DFT results

RPBE + Boltzmann transport with electron-phonon scattering gives SrPb (Cmcm) (axes c < a < b) (remark: the same calculation in r2SCAN missed its lab check) an electron-phonon resistivity at 295 K along [100] of 40.6 uOhm cm, a ρ_b(295 K), phonon-limited of 70.4 uOhm cm, an electron-phonon resistivity at 295 K along [001] of 28.3 uOhm cm, a phonon-limited electrical resistivity at 295 K from the direction-averaged conductivity of 40.5 uOhm cm and an electron mean free path at 295 K, ρλ/ρ_ph of 8.20 nm. r2SCAN + Boltzmann transport with electron-phonon scattering predicts that LiPdGa2 (Fm-3m) (remark: this method missed its lab check) has a phonon contribution to the electrical resistivity at 295 K of 10.6 uOhm cm and an electron mean free path at 295 K, ρλ/ρ_ph of 10.8 nm. r2SCAN + Boltzmann transport with electron-phonon scattering gives LiPtGa2 (Fm-3m) (remark: this method missed its lab check) a phonon contribution to the electrical resistivity at 295 K of 10.6 uOhm cm and an electron mean free path at 295 K, ρλ/ρ_ph of 10.4 nm. PBEsol + Boltzmann transport with electron-phonon scattering gives LuCoC2 (Amm2) (axes a < b < c) (remark: the same calculation in r2SCAN missed its lab check) an electron-phonon resistivity at 295 K along [100] of 22.0 uOhm cm, a ρ_b(295 K), phonon-limited of 61.4 uOhm cm, an electron-phonon resistivity at 295 K along [001] of 38.5 uOhm cm, a phonon-limited electrical resistivity at 295 K from the direction-averaged conductivity of 34.2 uOhm cm and an electron mean free path at 295 K, ρλ/ρ_ph of 5.31 nm. r2SCAN + Boltzmann transport predicts that L12 ZrRh3 (remark: this method missed its lab check) has a phonon contribution to the electrical resistivity at 295 K of 11.7 uOhm cm, a phonon contribution to the electrical resistivity at 373 K of 15.0 uOhm cm and a phonon contribution to the electrical resistivity at 673 K of 27.0 uOhm cm. r2SCAN + Boltzmann transport predicts that cubic Laves phase Al2Lu (remark: this method missed its lab check) has a phonon contribution to the electrical resistivity at 295 K of 20.5 uOhm cm, a phonon contribution to the electrical resistivity at 373 K of 26.6 uOhm cm and a phonon contribution to the electrical resistivity at 673 K of 47.2 uOhm cm. r2SCAN + Boltzmann transport predicts that theta-TaN (P-6m2) (remark: this method missed its lab check) has an electron-phonon resistivity at 295 K along [100] of 27.4 uOhm cm, an electron-phonon resistivity at 295 K along [001] of 44.6 uOhm cm and a direction-averaged phonon-limited resistivity at 295 K of 31.5 uOhm cm. r2SCAN + spin-orbit coupling + Boltzmann transport predicts that fluorite-type AuIn2 (remark: the same calculation in r2SCAN missed its lab check) has a phonon contribution to the electrical resistivity at 295 K of 8.55 uOhm cm, a phonon contribution to the electrical resistivity at 373 K of 10.9 uOhm cm and a phonon contribution to the electrical resistivity at 673 K of 19.7 uOhm cm.